monoclinic hafnium dioxide, N$_\text{O}$–N$_\text{O}$, 3-fold Hf-coordinated O site (mean distance 2.08 Å) and 3-fold Hf-coordinated O site (mean distance 2.08 Å), total magnetic moment 0 μB for q = 0 and 1 μB for q = -1, metastable configuration for q = -1
functional: r²SCAN
remark: it has rearranged away from the named sites; one charge is never the lowest (negative U); such barriers missed their lab check, and real ones can be far lower
classical barrier to electron trapping by the defect in charge state 0, from configuration-coordinate curves: 0.09 eV

surface reaction CH$_3$C(CH$_2$)N(a) → CH$_3$CN(a) + CH$_2$(a) on Si-terminated CoSi$_2$(111) with N preadsorbed at 5.4 atoms nm⁻², A = 1.12 nm²
functional: optB88-vdW//rev-vdW-DF2
remark: the same calculation in rev-vdW-DF2 missed its lab check on clean surfaces' barriers; the layer has a lower arrangement that the search missed; the barrier may be too high, as the path starts above the reactants' lowest state; the surface itself rearranges; may include a further rebuilding of the surface; the layer is metastable
ΔE$_{TS}$ relative to the clean surface (gas-phase reference for both): -0.05 eV

(0001) face of beta-Si$_3$N$_4$ bearing 6.0 OH and 6.0 NH species per square nanometre, Si atom (bonded to 3 Cl and Si) of intact adsorbed Si2Cl6, at a coverage of 0.67/nm²
functional: HSE06 ΔSCF on r²SCAN+rVV10 geometries
remark: not checked against measurements; the surface is metastable, as it has a lower form; partly dissociated, with a bond stretched by over 18%; a bond of the surface opens
Si 2p3/2 binding energy shift relative to Si bonded to 3 Cl and Si in gas-phase Si$_2$Cl$_6$: -1.09 eV

monoclinic (P21/c) ZrO2 with Y on 3.12% of the cation sites, Gd on 3.12% of the cation sites and compensating vacancies on 1.56% of the O sites, stress-free, one quasi-random Zr30YGdO63 cell
functional: HSE06 on r²SCAN+rVV10 geometries
remark: not checked against measurements
energy referenced to the polar Pca21 structure: -53.5 meV per formula unit

F-covered Si(111) at 1.3 F atoms/nm², starting from the clean (2×2) reconstruction with adatoms and rest atoms, reaction HF(g) → F(surface) + 1/2 H2(g), cell area 1.53 nm²
functional: rev-vdW-DF2//r²SCAN+rVV10
remark: r2SCAN+rVV10 missed its lab check on metals
cumulative average reaction energy up to this coverage, starting from zero: -1.82 eV

clean InAs(110) surface, etch step CH2F2(g) → CH2F (on 1 As) + F (on 1 In) (CH2F2 breaking its C-F bond), in-plane cell area of 1.57 nm²
functional: rev-vdW-DF2//r²SCAN+rVV10
remark: not checked against measurements
reactant adsorption energy (negative if bound): -0.29 eV
energy of reaction (infinitely separated reactants to product): -0.65 eV

In-Ga-Zn oxide (amorphous, 2:1:1 metal atomic ratio), Ga atom (bonded to 4 O; 3.04 Å from the defect) at an O vacancy (charge +2; the missing O was bonded to 1 In, 2 Ga and 1 Zn; nearest metals Ga at 2.1 Å, Ga at 2.3 Å, In at 2.7 Å, Ga at 3.0 Å and Zn at 3.0 Å)
functional: LAK on r²SCAN geometries
remark: such values missed their lab check; a learned potential made the glass; includes a lasting rearrangement of the glass
⁷¹Ga C_Q: 20.8 MHz

bare Mo(110), band of the symmetric Mo-C stretch of CH3 bonded to three Mo (one mode per cell) at the reacting site after the step Pt(MeCp)Me3 → Pt(MeCp)Me2* + Me*, 1.1 nm² cell
functional: rev-vdW-DF2
remark: such values missed their lab check in r2SCAN+rVV10; other bonds also changed, which the equation doesn't show; the product may have lower forms
ω$_{harm}$: 402 cm⁻¹